Simulation summary

Task: estimate the PBE0-D3(BJ) result for the gas-phase reaction Y(iPr-amd)3 → Y(iPr-amd)2 + iPr-amd (iPr-amd: N,N'-diisopropylacetamidinato) (remark: not checked against measurements; the functionals disagree widely).
Answer: bond dissociation energy at 298 K (as an enthalpy) 480.4 kJ mol⁻¹ and ΔS_rxn at 298 K and 1 bar 234 J/(mol K)

Task: estimate the r2SCAN+rVV10 result for single Ta atom on freestanding GaSe monolayer with one Se vacancy in the top Se layer (TS for passing through the sheet).
Answer: height above the mid-plane of the sheet 2.25 Å, atoms-in-molecules (AIM) charge on Ta 1.19 e, Hirshfeld atomic spin moment, Ta 0.32 μB, total magnetisation 1 μB, distance of closest approach between Ta and Se atoms 2.38 Å and distance of closest approach between Ta and Ga atoms 2.55 Å

Task: estimate the r2SCAN+rVV10 result for Hf(NEtMe)4 adsorbed on α-quartz SiO2(0001) with 9.7 geminal silanols per nm² (0.70 intact molecules per nm²) (remark: this method missed its lab check; at best metastable, as a reacted form is lower in r2SCAN+rVV10).
Answer: electronic adsorption energy ΔE_ads, exothermic negative -0.84 eV

Task: estimate the non-spin-polarized r2SCAN+rVV10//rev-vdW-DF2 result for the AlH2I* → AlH2* + I* reaction on RhAl(110) (remark: the same calculation in rev-vdW-DF2 missed its lab check; these minima needn't be the lowest).
Answer: ETS − E_min, with min the local minimum just before the transition state 0.165 eV and reverse barrier height measured from the first local minimum past the saddle point 0.979 eV